We ran r²SCAN on r²SCAN+rVV10 geometries on one N2 molecule in OSG network (SiCOH) of composition Si30C10O55H30 with a third as many CH3 groups as silicon atoms (most stable site in a single supercell, center 3.24 Å from the nearest unperturbed host atom, shortest guest–host distance d(N–H) = 2.99 Å) (remark: not checked against measurements; the glass is a bond-switching model) and found that its solution energy (from the free gas, negative if bound) is -0.09 eV.
When one NO molecule in hydrogenated amorphous silicon nitride (SiN:H) with 20% H (modelled as Si44N62H26) (at one cell's lowest site, centred 2.2 Å from the nearest atom of the undisturbed glass, closest contact N to H 2.25 Å) is calculated with r²SCAN on r²SCAN+rVV10 geometries (remark: not checked against measurements; the glass is a bond-switching model; the search can miss sites where the gas takes an electron or reacts), the solution energy (from the free gas, negative if bound) is 0.13 eV.
When lithium at the aluminum position in Al3Ti [I4/mmm] (lowest-energy inequivalent site, rich limits bounded by the elemental phases or spontaneous vacancy formation, competing compounds not considered) is calculated with optB86b-vdW on r²SCAN geometries (remark: not checked against measurements), the solution energy (Ti-rich, Li from bulk Li) is 0.58 eV and the solution energy (Al-rich, Li from bulk Li) is 1.12 eV.
When amorphous Zr2Al2O7 with one added Ru atom (q = +3, midgap Fermi level, mean over the most stable site in each supercell) is calculated with r2SCAN (remark: not checked against measurements; a learned potential made the glass), the solution energy (against bulk Ru) is 2.91 eV and the solution energy (against a free Ru atom) is -3.36 eV.